1. scheelite-type BaO4W, Gd_{Ba} defect, on 1 of 4 sublattice sites: r2SCAN meta-GGA total spin moment m_s of the cell 6 Bohr magnetons, largest local spin magnetic moment μ_spin 6.903 Bohr magnetons
2. AgBC4N4 (P-43m, no. 215), Ti_{Ag} defect, on 1 of 4 sublattice sites: MGGAC total spin moment m_s of the cell 3 Bohr magnetons, largest local spin magnetic moment μ_spin 1.516 Bohr magnetons
3. Br2Cl4Cs2Te (I4/mmm, no. 139), neutral V_{Cs} defect, 36-atom host supercell: GGA-PBEsol (remark: doubtful: the moment doesn't fit the electron count, so bands are partly filled on this k-mesh) total spin moment m_s of the cell 0.725 Bohr magnetons, largest local spin magnetic moment μ_spin 0.033 Bohr magnetons
4. AuCo4Ti (F-43m, no. 216), Nb_{Ti} defect, on 1 of 4 sublattice sites: GGA-PBEsol (remark: doubtful: two programs disagree under PBEsol) total spin moment m_s of the cell 19.06 Bohr magnetons